Computed values

Within PBEsol on HSE06 geometries, a magnesium–carbon defect pair (Mg_Hf–C_O) in monoclinic HfO2 (charge -1, spin 1/2, on the O site with 3 Hf at a mean 2.08 Å, about C1 symmetry, nucleus: Hf with 6 O at 2.08 to 2.31 Å and 1 C at 2.21 Å, 2.21 Å from the atom with the most spin) (remark: this charge is never the stable one; the isotropic part lacks core polarization) is found to have a ¹⁷⁷Hf Fermi contact hyperfine interaction of 25.3 MHz and a ¹⁷⁷Hf dipolar HFC A_dip (A∥ = A_iso + 2A_dip) of 1.99 MHz.
Within PBEsol on HSE06 geometries, a scandium–aluminum defect pair (Sc_Hf–Al_Zr) in Hf1 O4 Zr1 (space group Pc) (polar orthorhombic phase, Hf and Zr in alternate (001) planes, charge -1, spin 1/2, about C1 symmetry, nucleus: Hf with 7 O at 2.02 to 2.28 Å, 3.22 Å from the atom with the most spin) (remark: this charge is never the stable one; the isotropic part lacks core polarization) is found to have a ¹⁷⁷Hf Fermi contact hyperfine interaction of -2.30 MHz and a ¹⁷⁷Hf dipolar HFC A_dip (A∥ = A_iso + 2A_dip) of 0.16 MHz.